{"formula": "non-crystalline HfO2 with 6.7 surface OH groups per square nanometer", "case": "trimethylgallium adsorbed on a full inhibitor layer of aniline (bound by aniline + OH* → C6H6N* + H2O; 4.2 per nm²), less one molecule per cell,, lateral cell area: 1.19 nm²", "xc": "r2SCAN+rVV10", "remark": "one patch of a glass that a learned potential made", "smallest separation between an Ga atom of the molecule and an H atom of an inhibitor [angstrom]": 2.66, "z(Ga, precursor) − z(top heavy atom, undisturbed layer) [angstrom]": -1.2, "q_Bader of the adsorbed molecule [e]": -0.01}
{"formula": "amorphous SiO2 after drying, with exposed, strained Si and a free OH coverage of 1.4 per nm²", "case": "reaction Ru(EtCp)2 → RuC14H17* + H* (Ru(EtCp)2 = bis(ethylcyclopentadienyl)ruthenium) at a full inhibitor layer of aniline (bound by aniline → C6H6N* + H*; 1.4 per nm²), lateral cell area: 1.45 nm²", "xc": "r2SCAN+rVV10", "remark": "one patch of a glass that a learned potential made; the slab has a lower form", "TS bond length of the reacting H–O pair [angstrom]": 1.36, "TS bond length of the reacting C–Si pair [angstrom]": 1.95, "TS bond length of the reacting O–Si pair [angstrom]": 1.82, "TS bond length of the reacting C–H pair [angstrom]": 2.02}
{"formula": "amorphous WO3 with an OH density of 4.1 nm⁻², as a model of native W oxide", "case": "reaction [C4H9O3P]H* + HfCl4 → [C4H9O3P]HfCl3* + HCl at a full inhibitor layer of butylphosphonic acid (bound by BuPO3H2 + OH* → PC4H10O3* + H2O; 1.4 per nm²), less one molecule per cell,, 1.46 nm² surface unit cell, gas-phase pressure of 10 Pa", "xc": "transition-state theory on r2SCAN+rVV10", "remark": "not checked against measurements; one patch of a glass that a learned potential made; with estimated vibrations", "log10[k_des(product) (s⁻¹)] at 250 °C": 12.8, "log10 of the reactive uptake coefficient at 250 °C": 0.0}
{"formula": "amorphous Al2O3 with 7.2 OH per nm² after the reaction O-H* + Mo(PhEt)2 → O-Mo(PhEt)(PhEt·H)*", "case": "reaction Mo(PhEt)(PhEt·H)* + H2 → Mo(PhEt·H)(H2)* + PhEt, lateral cell area: 2.22 nm²", "xc": "ωB97M-V//r2SCAN+rVV10", "remark": "not checked against measurements; a lower path may exist; one patch of a glass that a learned potential made; the slab has a lower form", "activation energy Ea referenced to the adsorbed state [eV]": 1.26, "apparent barrier (transition state vs. separated reactants) [eV]": 1.19}
{"formula": "bare TiN(100)", "case": "reaction [C6H5S]* + Mo(CO)6 → [C6H5S]Mo(CO)5* + CO at a full inhibitor layer of benzenethiol (bound by PhSH → C6H5S* + ½ H2; 2.8 per nm²), 1.78 nm² cell", "xc": "rev-vdW-DF2//r2SCAN+rVV10", "remark": "not checked against measurements; an unconfirmed saddle", "apparent barrier (transition state vs. separated reactants) [eV]": 0.81}
{"formula": "pristine Cu(111)", "case": "reaction Si(NCO)4 → Si(NCO)3* + NCO* at a full inhibitor layer of butanethiol (bound by BuSH → C4H9S* + ½ H2; 6.1 per nm²), less one molecule per cell,, lateral cell area: 1.48 nm²", "xc": "optB88-vdW//r2SCAN+rVV10", "remark": "not checked against measurements", "energy of the adsorbed products relative to the separated reactants [eV]": 1.23}
{"formula": "pristine Ru(0001)", "case": "reaction C2H5S2* → C2H4 + HS* + S* at a full inhibitor layer of 1,2-ethanedithiol (bound by ethanedithiol → C2H5S2* + ½ H2; 3.2 per nm²), lateral cell area: 1.57 nm²", "xc": "RPBE//r2SCAN+rVV10", "remark": "r2SCAN+rVV10 missed its lab check on layers' densities and losses", "activation energy (E_act) [eV]": 0.04}
{"formula": "pristine W(110)", "case": "reaction HfCp2Cl2 → Hf(C5H5)2Cl* + Cl* (HfCp2Cl2 = dichlorobis(cyclopentadienyl)hafnium) at a full inhibitor layer of butanethiol (bound by BuSH → C4H9S* + ½ H2; 6.1 per nm²), 1.48 nm² surface unit cell, gas-phase pressure of 10 Pa", "xc": "transition-state theory on r2SCAN+rVV10", "remark": "not checked against measurements; a structure isn't fully relaxed; a surface atom is drawn up, over an unknown barrier; from a constrained structure, not a true saddle; its electronic state is in doubt; the final products' energy is unknown; with estimated vibrations", "log10 of the site-normalized net reaction rate in s⁻¹ at 150 °C, with competing channels neglected": -86.9, "log10 of the site-normalized net reaction rate in s⁻¹ at 250 °C, with competing channels neglected": -70.6, "log10 of the site-normalized net reaction rate in s⁻¹ at 350 °C, with competing channels neglected": -59.6}
{"formula": "pristine Pt(111)", "case": "reaction [C5H4N]* + MoO2Cl2 → Cl* + [C5H4N]MoO2Cl* at a full inhibitor layer of pyridine (bound by pyridine → C5H4N* + ½ H2; 4.2 per nm²), lateral cell area: 1.67 nm²", "xc": "optB88-vdW//r2SCAN+rVV10", "remark": "not checked against measurements", "energy of the adsorbed products relative to the separated reactants [eV]": 0.42}
{"formula": "pristine Mo(110)", "case": "reaction MoCl5 → MoCl5* (between the inhibitors) at a full inhibitor layer of hexanethiol (bound by HexSH → C6H13S* + ½ H2; 5.9 per nm²), less one molecule per cell,, lateral cell area: 1.54 nm²", "xc": "optB88-vdW//r2SCAN+rVV10", "remark": "not checked against measurements; its electronic state is in doubt; the inhibitors move aside, over an unknown barrier; the reference layer relaxed to a lower form", "energy of the adsorbed products relative to the separated reactants [eV]": -3.67}
{"formula": "(OH + H)/Si(100)-(2×1) (1 OH and 1 H per dimer, all OH on the same side of the row)", "case": "tetrakis(dimethylamido)hafnium adsorbed on a full inhibitor layer of (dimethylamino)trimethylsilane (bound by SiMe3(NMe2) + H* → SiC3H9* + C2H7N; 3.4 per nm²), less one molecule per cell,, lateral cell area: 1.18 nm²", "xc": "transition-state theory on r2SCAN+rVV10", "remark": "not checked against measurements; with estimated vibrations", "Arrhenius activation energy of molecular desorption at 250 °C [eV]": 0.72, "log10(A_des / s⁻¹) for molecular desorption at 250 °C": 19.1, "log10(k_des/s⁻¹) for molecular desorption at 150 °C": 10.5, "log10(k_des/s⁻¹) for molecular desorption at 250 °C": 12.2}
{"formula": "wurtzite CoO(0001) with 5.7 bridging OH per nm² (a model of cobalt's native oxide)", "case": "reaction O-H* + HfCp2Me2 → O-Hf(C5H5)Me2* + CpH (HfCp2Me2 = bis(cyclopentadienyl)dimethylhafnium), 1.40 nm² cell", "xc": "optB88-vdW//r2SCAN+rVV10", "remark": "not checked against measurements; this method nearly closes the oxide's gap", "energy of the adsorbed products relative to the separated reactants [eV]": -1.31, "reaction energy to the fully separated products, referenced to the separated reactants [eV]": -0.80, "product desorption energy [eV]": 0.51}
{"formula": "amorphous MoO3 with 4.1 OH per nm² (a model of molybdenum's native oxide), carrying the product of Ru(dmbd)(CO)3 → Ru(dmbd)(CO)2* + CO", "case": "reaction Ru(dmbd)(CO)2* + H2 → Ru(dmbd)(CO)(H2)* + CO, lateral cell area: 1.46 nm²", "xc": "rev-vdW-DF2//r2SCAN+rVV10", "remark": "not checked against measurements; one patch of a glass that a learned potential made; the precursor's own reaction is doubtful", "reaction energy to the fully separated products, referenced to the separated reactants [eV]": 1.28}
{"formula": "Si(100)-(2×1), with one NH2 and one H on each dimer, and every NH2 on the same side of the row versus amorphous SiO2 with 4.1 OH per nm²", "case": "initial uptake of MoOCl4 with no inhibitor, precursor at 10 Pa", "xc": "transition-state theory on rev-vdW-DF2//r2SCAN+rVV10 (no better than guessing on published processes)", "remark": "this method missed its lab check on sticking probabilities; first steps on ideal surfaces, not a film's selectivity; one patch of a glass that a learned potential made; the slab has a lower form; this approach missed its lab check on selectivity", "log₁₀(rA/rB) with A = nitrided Si and B = SiO2 at 250 °C": 2.2, "log₁₀(rA/rB) with A = nitrided Si and B = SiO2 at 400 °C": 2.1, "log₁₀(rA/rB) with A = nitrided Si and B = SiO2 at 550 °C": 1.7}
{"formula": "Si0.5Ge0.5(100) with Si-OH and Ge-H on every dimer, zigzagging between the two sides of the row", "case": "tricarbonyl(trimethylenemethane)ruthenium adsorbed, lateral cell area: 1.22 nm²", "xc": "rev-vdW-DF2//r2SCAN+rVV10", "remark": "not checked against measurements; one random arrangement of the alloy", "molecular E_ads, negative for exothermic adsorption [eV]": -0.56}
{"formula": "pristine Co(0001)", "case": "reaction Ru(EtCp)(dmpd) → C14H19Ru* + H* (by C-H scission; Ru(EtCp)(dmpd) = (2,4-dimethylpentadienyl)(ethylcyclopentadienyl)ruthenium), lateral cell area: 0.84 nm²", "xc": "rev-vdW-DF2//r2SCAN+rVV10", "remark": "not checked against measurements", "reaction energy to the adsorbed products relative to the separated reactants (annealed surface) [eV]": -1.77}
{"formula": "OH/NH-covered β-Si3N4(0001), with 6.0 OH nm⁻² and 6.0 NH nm⁻²", "case": "reaction O-H* + Ru(C6H6)(chd) → O-Ru(chd)(C6H6·H)* (Ru(C6H6)(chd) = (benzene)(1,3-cyclohexadiene)ruthenium), lateral cell area: 1.50 nm²", "xc": "r2SCAN+rVV10", "remark": "the slab has a lower form", "r(H–C) for the bond formed, product structure [angstrom]": 1.08, "r(Ru–O) for the bond formed, product structure [angstrom]": 2.32}
{"formula": "amorphous Si2N2O slab bearing NH2 (1.7 nm⁻²), OH (3.4 nm⁻²) and NH (3.4 nm⁻²)", "case": "reaction Ru(dmbd)(CO)3 → Ru(dmbd)(CO)2* + CO (Ru(dmbd)(CO)3 = tricarbonyl(2,3-dimethylbutadiene)ruthenium), 1.18 nm² surface unit cell, gas-phase pressure of 10 Pa", "xc": "transition-state theory on HSE06-D3(BJ)//r2SCAN+rVV10", "remark": "r2SCAN+rVV10 missed its lab check on sticking probabilities; its edge-sharing tetrahedra may be unusually reactive; one patch of a glass that a learned potential made; the slab has a lower form", "log10 of the site-normalized net reaction rate in s⁻¹ at 150 °C, with competing channels neglected": -13.2, "log10 of the site-normalized net reaction rate in s⁻¹ at 250 °C, with competing channels neglected": -11.0, "log10 of the site-normalized net reaction rate in s⁻¹ at 350 °C, with competing channels neglected": -9.5, "log10 of the site-normalized net reaction rate in s⁻¹ at 450 °C, with competing channels neglected": -8.3}
{"formula": "non-crystalline Ta2O5 with 4.7 surface OH groups per square nanometer", "case": "reaction Ru(cymene)(chd) → Ru(cymene)* + chd (Ru(cymene)(chd) = (1,3-cyclohexadiene)(p-cymene)ruthenium), lateral cell area: 1.27 nm²", "xc": "r2SCAN+rVV10", "remark": "not checked against measurements; one patch of a glass that a learned potential made; the slab has a lower form", "energy of the adsorbed products relative to the separated reactants [eV]": 0.89, "reaction energy to the fully separated products, referenced to the separated reactants [eV]": 1.71, "product desorption energy [eV]": 0.82}
{"formula": "(0001) facet of hexagonal La2O3 bearing 10.0 hydroxyl (OH) groups per square nanometer", "case": "reaction MoCl5 → MoCl4* + Cl*, 1.20 nm² surface unit cell, gas-phase pressure of 10 Pa", "xc": "transition-state theory on optB88-vdW//r2SCAN+rVV10", "remark": "r2SCAN+rVV10 missed its lab check on sticking probabilities; a higher saddle may lie on the way; a lower path may exist; includes a rearrangement of the surface; other bonds change too; the product can fall back, so it assumes a further step that takes 1 s; the slab has a lower form; the surface has many forms, and lower ones may exist", "log10 of the site-normalized net reaction rate in s⁻¹ at 150 °C, with competing channels neglected": 0.0, "log10 of the site-normalized net reaction rate in s⁻¹ at 250 °C, with competing channels neglected": 0.2, "log10 of the site-normalized net reaction rate in s⁻¹ at 350 °C, with competing channels neglected": 0.3, "log10 of the site-normalized net reaction rate in s⁻¹ at 450 °C, with competing channels neglected": 0.5}
{"formula": "bare TiC(100)", "case": "reaction MoOCl4 → MoOCl3* + Cl*, 1.21 nm² cell", "xc": "r2SCAN+rVV10", "QTAIM charge of the reacting Mo atom at the transition state [e]": 2.07, "QTAIM charge of the reacting Cl atom at the transition state [e]": -0.64}